Relaxed structures from a DFT study of interstitial O near the interface of SiO2 on the polar faces of Al0.25Ga0.75N

They can include metastable forms and reference structures, such as a clean host or a free molecule. Learned potentials proposed many of the starting structures, and made any amorphous part.

A periodic cell (Al20Ga59H6N75O74Si33, charge -2), relaxed in r2SCAN:
267
Lattice="11.4786 0 0 -0.4415 11.4701 0 0.8757 -0.6175 24.9292" pbc="T T T"
N 2.187 8.686 0.056
N 4.669 11.113 0.447
N 8.493 7.185 0.493
N 5.397 7.933 0.644
N 9.397 4.145 0.682
N 6.229 4.887 0.745
N 3.298 5.706 0.695
N 0.129 6.445 0.664
Ga 3.956 9.322 0.704
N 1.888 0.368 0.822
N 7.805 10.315 0.829
N 7.232 1.892 0.869
N 1.038 3.382 0.855
N 10.845 9.569 0.914
N 10.381 1.119 0.952
N 4.123 2.649 0.967
Ga 1.913 7.038 1.172
Ga 6.786 0.064 1.345
Ga 3.743 0.766 1.348
Ga 11.158 4.7 1.328
Ga 8.026 5.402 1.256
Ga 10.31 7.737 1.26
Ga 7.186 8.52 1.325
Ga 9.019 2.38 1.422
Ga 2.797 3.964 1.431
Al 5.008 6.188 1.382
Al 1.238 10.004 1.43
Al 0.62 1.623 1.458
Ga 5.896 3.15 1.503
Al 9.523 10.831 1.468
O 2.908 9.725 2.133
N 8.035 5.445 3.248
N 1.994 7.072 3.19
N 10.272 7.727 3.235
N 6.764 0.104 3.293
N 3.714 0.871 3.321
N 0.625 1.67 3.327
N 11.181 4.724 3.279
N 5.028 6.226 3.288
N 7.179 8.474 3.272
N 9.387 10.81 3.337
N 8.981 2.42 3.363
N 5.908 3.201 3.416
N 2.814 4.032 3.366
N 0.929 10.051 3.376
Al 2.462 8.902 3.758
Ga 1.924 0.338 3.93
Ga 10.326 1.126 3.938
Ga 1.034 3.46 3.941
Ga 9.41 4.225 3.927
Al 6.321 4.965 3.931
Al 3.263 5.806 3.899
Ga 0.21 6.529 3.864
Ga 8.533 7.213 3.908
Ga 10.709 9.519 3.94
Ga 7.623 10.277 3.94
Ga 7.215 1.876 3.974
Ga 4.111 2.665 3.96
Al 5.51 7.941 4.028
Ga 4.583 11.066 4.008
N 4.262 9.226 4.126
N 6.346 4.932 5.833
N 3.242 5.776 5.821
N 1.935 0.368 5.88
N 10.32 1.118 5.882
N 7.217 1.842 5.918
N 4.112 2.678 5.908
N 0.998 3.456 5.883
N 9.456 4.219 5.882
N 0.199 6.446 5.855
N 8.558 7.227 5.869
N 5.555 7.888 5.935
N 2.316 8.729 5.874
N 10.721 9.517 5.886
N 7.605 10.304 5.909
N 4.621 11.131 5.998
Al 4.169 9.238 6.119
Al 1.929 7.005 6.436
Ga 1.042 10.027 6.446
Al 6.775 0.106 6.532
Ga 3.694 0.872 6.524
Ga 0.614 1.639 6.485
Ga 8.992 2.41 6.464
Ga 5.907 3.167 6.5
Ga 2.782 3.984 6.455
Al 11.192 4.707 6.456
Ga 8.087 5.458 6.528
Ga 10.323 7.731 6.476
Ga 9.408 10.792 6.478
Ga 5.034 6.191 6.561
Ga 7.23 8.486 6.567
N 4.21 9.223 8.316
N 6.79 0.116 8.428
N 0.641 1.593 8.437
N 8.984 2.394 8.395
N 2.814 3.918 8.406
N 11.187 4.669 8.352
N 1.936 6.942 8.362
N 10.285 7.759 8.434
N 1.058 10.104 8.441
N 9.438 10.78 8.424
N 3.666 0.9 8.491
N 5.873 3.22 8.469
N 8.043 5.44 8.496
N 7.173 8.48 8.528
N 5.071 6.215 8.553
Ga 2.423 8.778 8.834
Al 1.942 0.37 9.037
Ga 10.311 1.113 8.99
Ga 7.218 1.911 9.048
Al 4.122 2.682 8.959
Ga 1.038 3.397 9.048
Ga 9.426 4.168 9.037
Ga 3.285 5.674 9.049
Ga 0.126 6.46 8.953
Ga 7.666 10.285 9.037
Ga 4.566 11.008 8.968
Ga 8.533 7.23 9.139
Al 5.423 8.013 9.117
Ga 10.784 9.533 9.064
Al 6.332 4.939 9.165
N 4.09 2.733 10.807
N 2.375 8.697 10.807
N 10.303 1.125 10.904
N 0.161 6.487 10.888
N 1.967 0.383 10.998
N 7.267 1.917 11
N 1 3.311 11.004
N 9.444 4.104 10.958
N 3.21 5.718 11.047
N 7.697 10.291 10.959
N 4.539 11.015 11.008
N 6.326 4.926 11.132
Al 1.891 6.968 11.121
N 8.549 7.233 11.086
N 10.821 9.567 11.081
N 5.353 8.073 11.155
Ga 3.782 0.972 11.407
Ga 6.784 0.115 11.531
Ga 11.211 4.678 11.537
Ga 1.177 10.029 11.509
Ga 9.441 10.829 11.523
Al 0.552 1.543 11.578
Al 9.024 2.37 11.582
Ga 5.83 3.079 11.607
Al 3.949 9.325 11.63
Ga 2.753 3.894 11.68
Ga 8.168 5.402 11.69
Ga 7.22 8.533 11.696
Ga 4.981 6.22 11.807
Ga 10.344 7.737 11.761
O 5.144 2.014 13.061
O 2.707 9.683 13.091
O 11.718 0.98 13.207
H 2.79 3.782 13.2
O 6.944 -0.074 13.307
O 9.304 2.138 13.282
O 11.385 5.125 13.289
H 10.56 7.854 13.275
O 8.687 5.241 13.418
O 7.54 8.905 13.473
O 4.987 6.061 13.649
O 9.092 11.041 13.783
Si 10.296 1.084 13.98
Si 7.511 10.404 14.045
Si 10.083 5.234 14.212
Si 5.242 2.29 14.657
O 3.302 7.711 14.737
Si 3.007 9.287 14.674
O 6.397 3.447 14.821
O 4.364 10.105 14.92
Si 4.158 6.356 14.995
O 3.75 2.702 15.144
O 10.091 6.555 15.196
O 10.167 4.014 15.27
O 3.012 5.225 15.268
O 10.631 1.463 15.52
O 5.662 1.046 15.592
O 6.922 10.459 15.567
O 1.17 3.232 15.703
Si 2.711 3.732 15.82
O 1.83 9.576 15.753
O 7.756 5.582 15.939
Si 5.387 10.935 15.852
Si 11.082 2.952 16.033
Si 7.141 4.066 16.12
Si 8.945 6.669 16.31
O 5.069 6.545 16.369
O 8.596 8.258 16.533
O 10.851 9.683 16.59
O 8.162 2.996 16.777
Si 0.904 9.406 17.087
O 5.957 4.243 17.221
Si 9.428 9.406 17.338
O 4.91 10.573 17.344
O 3.029 3.74 17.386
O 10.653 3.055 17.608
O 8.567 10.753 17.637
Si 5.593 5.742 17.711
O 9.47 6.19 17.768
O 0.983 7.929 17.803
Si 9.098 2.962 18.112
O 1.369 10.549 18.161
O 6.917 6.272 18.538
Si 3.107 4.596 18.731
O 1.786 5.529 18.844
O 4.374 5.614 18.756
O 9.864 8.92 18.825
Si 5.361 -0.435 18.891
O 8.916 1.584 18.917
Si 8.454 0.045 18.982
Si 8.439 5.785 18.953
O 4.445 0.9 19.059
O 8.607 4.171 19.092
O 6.876 -0.004 19.177
Si 1.335 7.055 19.155
Si 1.647 -0.375 19.697
O 4.448 9.73 19.747
O 3.317 3.434 19.821
O 2.601 7.809 19.801
O 2.077 1.165 19.934
Si 3.557 1.851 20.056
O 11.147 10.905 20.126
O 11.564 6.872 20.19
Si 9.944 9.838 20.172
O 8.911 6.516 20.305
O 8.619 10.743 20.273
Si 3.235 9.063 20.602
O 2.103 10.214 20.693
Si 10.221 7.121 21.059
O 10.1 8.72 21.303
O 4.361 1.883 21.445
O 5.787 -0.274 22.013
O 3.541 8.525 22.093
Si 5.248 1.135 22.559
O 10.126 6.444 22.554
O 1.299 7.333 23.003
O 6.098 8.643 23.179
O 6.495 1.859 23.314
O 5.275 4.003 23.286
O 11.462 4.25 23.265
O 2.731 4.8 23.311
O 10.21 1.879 23.387
O 8.757 4.032 23.367
O 7.464 6.245 23.356
O 4.82 6.48 23.4
Si 2.494 8.356 23.357
O 8.304 -0.577 23.467
O 1.558 0.918 23.515
O 8.754 8.331 23.528
O 1.964 9.91 23.455
Ga 6.109 10.427 23.45
Ga 1.124 5.612 23.632
O 10.411 10.318 23.64
O 4.118 0.655 23.674
Ga 6.997 3.647 23.741
Si 8.998 6.754 23.686
Si 10.199 3.427 23.796
Si 4.208 5.041 23.828
Si 6.201 7.201 23.783
Ga 11.308 0.577 23.912
Si 2.714 -0.076 24.001
Si 8.925 9.846 23.997
H 8.081 1.254 24.772
H 1.942 2.739 24.76
H 11.705 9.054 24.823
H 5.053 2.056 24.881

A periodic cell (Al20Ga59H6N75O74Si33), relaxed in r2SCAN:
267
Lattice="11.4786 0 0 -0.4415 11.4701 0 0.8757 -0.6175 24.9292" pbc="T T T"
N 2.259 8.881 0.378
N 8.445 7.184 0.475
N 0.062 6.458 0.615
N 4.6 11.068 0.577
N 9.382 4.155 0.651
N 6.221 4.887 0.736
N 3.255 5.745 0.745
N 5.386 7.925 0.684
N 1.857 0.429 0.844
N 10.736 9.58 0.836
N 7.763 10.322 0.832
N 10.359 1.141 0.922
N 7.207 1.9 0.861
N 1.027 3.413 0.851
N 4.114 2.708 0.956
Ga 1.831 7.067 1.091
Ga 8.015 5.404 1.235
Ga 10.23 7.735 1.204
Ga 4.058 9.303 1.195
Ga 6.771 0.082 1.344
Ga 3.721 0.854 1.299
Ga 11.131 4.712 1.302
Ga 7.178 8.519 1.306
Al 1.028 10.09 1.294
Ga 8.996 2.396 1.394
Ga 2.774 3.991 1.448
Al 5.006 6.166 1.386
Al 9.462 10.865 1.432
Al 0.577 1.673 1.453
Ga 5.897 3.166 1.5
N 1.488 7.309 2.985
N 8.069 5.441 3.227
N 10.148 7.777 3.179
N 4.067 9.223 3.197
N 1.067 10.079 3.21
N 6.758 0.083 3.295
N 3.719 0.844 3.276
N 0.615 1.685 3.318
N 8.965 2.402 3.341
N 11.159 4.688 3.256
N 5.105 6.164 3.286
N 7.101 8.496 3.254
N 9.418 10.815 3.304
N 5.919 3.191 3.416
N 2.833 3.966 3.383
Ga -0.039 6.499 3.847
Ga 1.93 0.374 3.891
Ga 10.321 1.133 3.928
Ga 9.399 4.192 3.92
Al 6.399 4.943 3.927
O 2.548 6.946 3.944
Ga 8.445 7.239 3.89
Al 5.379 7.973 3.87
Al 2.335 8.823 3.893
Ga 10.761 9.527 3.852
Ga 7.643 10.273 3.913
Ga 4.56 11.004 3.908
Ga 7.213 1.854 3.97
Ga 4.145 2.6 3.959
Ga 1.032 3.462 3.959
Al 3.537 5.523 4.085
N 1.94 0.359 5.836
N 6.372 4.951 5.826
N 0.196 6.452 5.801
N 8.525 7.243 5.846
N 5.406 8.009 5.789
N 2.393 8.789 5.832
N 10.774 9.518 5.804
N 10.327 1.112 5.864
N 7.208 1.827 5.907
N 4.141 2.618 5.898
N 1.016 3.449 5.889
N 9.469 4.207 5.869
N 3.347 5.657 5.944
N 7.624 10.303 5.873
N 4.608 10.997 5.881
Al 1.982 6.964 6.329
Ga 9.432 10.779 6.447
Al 6.77 0.079 6.488
Ga 3.71 0.819 6.493
Ga 0.618 1.628 6.484
Ga 8.994 2.394 6.463
Ga 5.919 3.172 6.505
Ga 2.804 3.899 6.521
Al 11.206 4.701 6.453
Ga 8.115 5.455 6.527
Ga 10.316 7.748 6.452
Ga 7.175 8.504 6.499
Al 4.139 9.252 6.461
Ga 1.051 10.047 6.469
Ga 5.085 6.229 6.571
N 11.202 4.666 8.338
N 1.949 6.949 8.274
N 6.77 0.1 8.386
N 3.685 0.874 8.449
N 0.658 1.574 8.428
N 8.991 2.381 8.384
N 2.822 3.89 8.441
N 10.294 7.765 8.4
N 4.193 9.222 8.376
N 1.072 10.094 8.435
N 9.447 10.764 8.386
N 5.88 3.219 8.459
N 8.056 5.436 8.48
N 5.095 6.238 8.545
N 7.147 8.475 8.467
Ga 0.149 6.464 8.929
Ga 2.386 8.741 8.9
Ga 10.32 1.095 8.983
Ga 7.224 1.899 9.035
Al 4.136 2.658 8.971
Ga 9.439 4.162 9.029
Ga 3.284 5.681 9.023
Ga 7.67 10.276 9.008
Ga 4.572 11.031 9.04
Al 1.967 0.364 9.061
Ga 1.038 3.383 9.06
Ga 8.533 7.235 9.107
Ga 10.787 9.533 9.077
Al 6.346 4.937 9.162
Al 5.439 8.006 9.171
N 4.106 2.714 10.804
N 2.375 8.676 10.846
N 10.315 1.111 10.889
N 9.452 4.096 10.941
N 0.173 6.483 10.859
N 7.708 10.282 10.927
N 2.003 0.383 11.012
N 7.272 1.905 10.986
N 1.004 3.301 11.004
N 3.218 5.715 11.021
N 8.553 7.237 11.049
N 4.547 11.013 11.029
N 6.336 4.918 11.118
N 10.838 9.57 11.078
Al 1.891 6.945 11.197
N 5.359 8.073 11.159
Ga 6.808 0.103 11.532
Ga 3.817 0.988 11.524
Ga 11.215 4.672 11.529
Ga 9.447 10.823 11.543
Al 0.563 1.531 11.578
Al 9.037 2.361 11.569
Ga 5.84 3.07 11.601
Ga 1.192 10.039 11.571
Ga 2.765 3.886 11.664
Ga 8.18 5.402 11.672
Ga 10.349 7.732 11.742
Ga 7.236 8.531 11.696
Al 3.954 9.325 11.66
Ga 4.989 6.206 11.804
O 5.095 1.963 13.05
O 2.679 9.739 13.103
O 11.725 0.946 13.195
H 2.817 3.786 13.184
O 6.959 -0.078 13.302
O 9.32 2.123 13.262
O 11.409 5.152 13.266
H 10.561 7.846 13.255
O 8.713 5.26 13.388
O 7.547 8.901 13.465
O 4.998 6.034 13.632
O 9.101 11.027 13.758
Si 10.307 1.073 13.974
Si 7.517 10.395 14.051
Si 10.105 5.242 14.196
O 3.287 7.701 14.623
Si 5.226 2.271 14.656
Si 3.008 9.282 14.679
O 6.399 3.417 14.773
O 4.39 10.064 14.908
Si 4.15 6.359 14.964
O 3.75 2.714 15.154
O 10.173 4.002 15.224
O 3.007 5.232 15.247
O 10.114 6.555 15.184
O 10.636 1.456 15.509
O 5.642 1.022 15.582
O 6.927 10.457 15.57
O 1.169 3.231 15.681
Si 2.702 3.746 15.821
O 1.882 9.548 15.809
O 7.766 5.591 15.896
Si 5.385 10.916 15.858
Si 11.082 2.953 16.016
Si 7.135 4.077 16.07
O 5.054 6.591 16.332
Si 8.958 6.672 16.291
O 8.636 8.268 16.519
O 10.911 9.667 16.637
O 8.148 3.012 16.745
O 5.932 4.275 17.145
Si 0.959 9.403 17.152
Si 9.467 9.399 17.348
O 4.894 10.562 17.348
O 2.984 3.782 17.391
O 10.639 3.07 17.583
O 8.605 10.75 17.631
Si 5.592 5.772 17.663
O 9.475 6.188 17.751
O 1.058 7.945 17.903
Si 9.082 2.973 18.083
O 1.427 10.552 18.218
O 6.921 6.286 18.492
Si 3.128 4.621 18.742
O 4.386 5.648 18.722
O 9.875 8.915 18.846
Si 5.37 -0.441 18.895
O 8.899 1.594 18.884
Si 8.432 5.787 18.927
Si 8.471 0.048 18.963
O 1.82 5.551 18.953
O 4.473 0.903 19.087
O 8.587 4.174 19.07
O 6.894 -0.035 19.165
Si 1.374 7.074 19.262
Si 1.676 -0.355 19.742
O 3.385 3.45 19.814
O 4.453 9.743 19.781
O 2.091 1.194 19.948
O 2.603 7.824 19.994
Si 3.578 1.866 20.059
Si 9.952 9.848 20.181
O 11.18 10.888 20.164
O 8.901 6.509 20.291
O 11.576 6.886 20.269
O 8.646 10.778 20.27
Si 3.264 9.122 20.696
O 2.139 10.279 20.785
Si 10.188 7.134 21.056
O 10.061 8.728 21.322
O 4.344 1.896 21.477
O 5.758 -0.266 22.08
O 3.628 8.676 22.221
Si 5.238 1.161 22.58
O 10.099 6.467 22.568
O 11.45 4.245 23.21
O 1.519 7.341 23.196
O 6.122 8.634 23.164
O 6.453 1.923 23.346
O 5.293 4.131 23.283
O 10.155 1.898 23.366
O 8.75 4.1 23.355
O 2.706 4.734 23.363
O 7.376 6.253 23.38
O 1.526 0.926 23.493
O 4.67 6.585 23.519
O 8.711 8.336 23.543
Si 2.648 8.429 23.507
Ga 5.998 10.374 23.52
O 8.184 -0.561 23.556
Ga 1.108 5.592 23.6
O 1.958 9.913 23.604
O 10.322 10.354 23.611
O 4.11 0.686 23.724
Ga 6.995 3.703 23.722
Si 8.929 6.751 23.664
Si 10.178 3.449 23.759
Si 6.126 7.229 23.833
Ga 11.265 0.599 23.869
Si 4.168 5.072 23.856
Si 2.693 -0.023 24.013
Si 8.847 9.86 23.988
H 11.566 9.066 24.745
H 8.045 1.255 24.764
H 1.953 2.783 24.755
H 5.07 2.14 24.87

A periodic cell (Al20Ga59H6N75O74Si33, charge +1, net moment 1 μB), relaxed in r2SCAN:
267
Lattice="11.4786 0 0 -0.4415 11.4701 0 0.8757 -0.6175 24.9292" pbc="T T T"
N 2.279 8.85 0.356
N 4.674 11.214 0.448
N 8.488 7.19 0.48
N 9.41 4.169 0.676
N 6.245 4.909 0.736
N 3.29 5.74 0.723
N 0.156 6.455 0.69
N 5.413 7.924 0.68
N 1.898 0.412 0.841
N 7.252 1.936 0.843
N 1.037 3.396 0.844
Ga 4.108 9.413 0.773
N 7.785 10.327 0.82
N 10.382 1.132 0.924
N 4.139 2.747 0.919
N 10.775 9.565 0.858
Ga 3.755 0.904 1.249
Ga 8.035 5.412 1.246
Ga 1.914 7.038 1.247
Ga 10.291 7.715 1.226
Ga 6.82 0.121 1.31
Ga 11.159 4.704 1.326
Ga 7.202 8.521 1.297
Al 1.077 10.067 1.273
Al 0.605 1.652 1.445
Ga 9.037 2.406 1.399
Ga 2.78 3.994 1.421
Al 5.017 6.172 1.384
Al 9.493 10.856 1.424
Ga 5.921 3.183 1.484
N 4.185 9.797 2.745
N 3.712 0.949 3.247
N 8.044 5.447 3.245
N 10.274 7.718 3.212
N 1.151 9.961 3.203
N 6.85 0.14 3.271
N 0.64 1.625 3.312
N 9.01 2.413 3.343
N 11.168 4.667 3.275
N 5.025 6.138 3.297
N 1.921 6.956 3.255
N 7.135 8.479 3.263
N 9.45 10.785 3.302
N 5.928 3.185 3.4
N 2.795 4.005 3.355
O 4 8.67 3.525
Ga 1.973 0.332 3.88
Ga 10.34 1.116 3.931
Ga 4.12 2.71 3.948
Ga 1.03 3.419 3.949
Ga 9.405 4.207 3.933
Al 6.348 4.924 3.933
Al 3.252 5.727 3.925
Ga 0.129 6.438 3.885
Ga 8.532 7.213 3.903
Ga 10.774 9.498 3.867
Ga 7.667 10.273 3.925
Ga 4.648 11.295 3.932
Ga 7.266 1.905 3.971
Al 5.557 7.781 3.999
Al 2.197 8.631 4
N 1.95 0.325 5.822
N 6.34 4.952 5.828
N 3.239 5.746 5.827
N 5.448 7.98 5.844
N 10.784 9.502 5.813
N 4.608 10.994 5.845
N 10.329 1.099 5.864
N 7.204 1.824 5.903
N 4.125 2.643 5.886
N 1 3.431 5.88
N 9.45 4.202 5.879
N 0.186 6.433 5.859
N 8.535 7.235 5.855
N 2.38 8.709 5.861
N 7.63 10.293 5.877
Al 4.149 9.232 6.45
Al 6.783 0.074 6.497
Ga 3.7 0.836 6.494
Ga 0.624 1.611 6.485
Ga 8.995 2.385 6.473
Ga 5.911 3.168 6.508
Ga 2.783 3.943 6.476
Al 11.188 4.679 6.473
Ga 8.092 5.449 6.538
Al 1.922 6.944 6.472
Ga 10.315 7.732 6.48
Ga 7.207 8.495 6.543
Ga 1.048 10.033 6.496
Ga 9.44 10.772 6.463
Ga 5.017 6.199 6.558
N 6.768 0.093 8.385
N 3.683 0.873 8.437
N 0.661 1.564 8.424
N 8.988 2.371 8.387
N 2.818 3.905 8.405
N 11.192 4.656 8.353
N 1.936 6.941 8.354
N 10.289 7.762 8.423
N 4.187 9.223 8.362
N 1.075 10.086 8.445
N 9.45 10.755 8.394
N 5.876 3.213 8.455
N 8.045 5.434 8.485
N 5.066 6.226 8.53
N 7.149 8.471 8.49
Ga 2.389 8.746 8.939
Ga 10.321 1.089 8.995
Ga 7.219 1.895 9.042
Al 4.127 2.664 8.96
Ga 9.426 4.152 9.04
Ga 0.122 6.45 8.975
Ga 7.673 10.275 9.029
Ga 4.569 11.031 9.047
Al 1.968 0.361 9.076
Ga 1.038 3.377 9.059
Ga 3.278 5.665 9.07
Ga 8.53 7.228 9.133
Ga 10.786 9.528 9.11
Al 6.333 4.935 9.162
Al 5.43 7.999 9.17
N 4.095 2.718 10.791
N 10.311 1.107 10.894
N 9.441 4.091 10.947
N 0.16 6.479 10.892
N 2.371 8.674 10.869
N 7.707 10.282 10.94
N 2.005 0.383 11.018
N 7.264 1.904 10.988
N 0.999 3.297 11
N 3.207 5.709 11.045
N 4.542 11.014 11.027
N 6.325 4.92 11.114
N 8.547 7.233 11.068
N 10.839 9.571 11.101
Al 1.881 6.944 11.223
N 5.35 8.07 11.154
Ga 6.804 0.102 11.54
Ga 3.819 0.997 11.543
Ga 11.205 4.66 11.547
Al 0.559 1.527 11.585
Al 9.03 2.356 11.576
Ga 5.828 3.071 11.596
Ga 1.194 10.046 11.611
Ga 9.444 10.823 11.577
Ga 2.755 3.876 11.676
Ga 8.17 5.396 11.683
Ga 7.226 8.53 11.705
Al 3.952 9.328 11.672
Ga 4.983 6.205 11.819
Ga 10.339 7.732 11.774
O 5.07 1.952 13.036
O 2.66 9.763 13.107
O 11.717 0.928 13.197
H 2.802 3.756 13.192
O 6.948 -0.075 13.308
O 9.317 2.115 13.266
O 11.401 5.131 13.282
H 10.548 7.852 13.286
O 8.704 5.245 13.393
O 7.527 8.899 13.472
O 4.991 6.032 13.64
O 9.09 11.019 13.754
Si 10.302 1.065 13.983
Si 7.501 10.393 14.06
Si 10.092 5.227 14.208
Si 5.202 2.264 14.649
O 3.258 7.696 14.592
Si 2.994 9.281 14.678
O 6.38 3.406 14.761
O 4.39 10.04 14.894
Si 4.126 6.361 14.962
O 3.726 2.711 15.135
O 10.15 3.986 15.233
O 2.985 5.229 15.236
O 10.101 6.543 15.188
O 10.628 1.444 15.516
O 5.61 1.012 15.569
O 6.91 10.46 15.577
O 1.149 3.229 15.685
Si 2.683 3.744 15.814
O 1.876 9.556 15.81
O 7.744 5.59 15.888
Si 5.363 10.908 15.854
Si 11.065 2.944 16.026
Si 7.112 4.076 16.06
O 5.021 6.602 16.333
Si 8.938 6.667 16.288
O 8.623 8.266 16.509
O 10.898 9.669 16.62
O 8.121 3.012 16.744
O 5.902 4.281 17.127
Si 0.942 9.404 17.143
Si 9.457 9.398 17.335
O 4.847 10.561 17.337
O 2.981 3.773 17.38
O 10.614 3.062 17.59
O 8.601 10.751 17.618
Si 5.566 5.774 17.657
O 9.449 6.185 17.75
O 1.04 7.939 17.877
Si 9.055 2.97 18.082
O 1.404 10.544 18.223
O 6.896 6.284 18.489
Si 3.105 4.618 18.728
O 4.363 5.644 18.72
O 9.87 8.915 18.834
Si 5.346 -0.445 18.885
Si 8.451 0.043 18.945
O 8.869 1.591 18.882
O 1.792 5.543 18.923
Si 8.406 5.783 18.924
O 6.874 -0.053 19.135
O 4.457 0.902 19.099
O 8.56 4.17 19.072
Si 1.352 7.066 19.232
Si 1.654 -0.364 19.746
O 3.346 3.45 19.806
O 4.433 9.737 19.774
O 2.072 1.183 19.961
O 2.584 7.811 19.966
Si 3.551 1.871 20.055
O 11.558 6.894 20.244
Si 9.931 9.846 20.169
O 11.159 10.887 20.177
O 8.88 6.503 20.292
O 8.62 10.77 20.256
Si 3.24 9.105 20.671
O 2.116 10.262 20.789
Si 10.176 7.134 21.035
O 10.029 8.726 21.314
O 4.316 1.928 21.479
O 5.796 -0.213 21.994
O 3.61 8.642 22.197
Si 5.239 1.187 22.545
O 10.117 6.468 22.553
O 1.482 7.332 23.202
O 6.467 1.92 23.331
O 5.327 4.128 23.272
O 11.483 4.268 23.267
O 2.745 4.731 23.346
O 7.409 6.263 23.349
O 6.038 8.702 23.338
O 10.191 1.907 23.39
O 8.783 4.109 23.377
Ga 6.112 10.5 23.422
O 8.309 -0.545 23.47
O 1.551 0.919 23.503
O 4.719 6.578 23.491
O 8.7 8.328 23.544
Si 2.628 8.402 23.477
O 1.969 9.894 23.614
O 10.403 10.315 23.647
O 4.135 0.658 23.694
Ga 7.025 3.701 23.711
Ga 1.169 5.586 23.652
Si 8.968 6.744 23.659
Si 10.211 3.458 23.785
Si 4.204 5.072 23.843
Si 6.167 7.219 23.818
Ga 11.289 0.588 23.866
Si 2.718 -0.039 24.001
Si 8.91 9.846 23.974
H 8.105 1.304 24.746
H 1.941 2.763 24.747
H 5.104 2.191 24.835
H 11.597 9.045 24.765
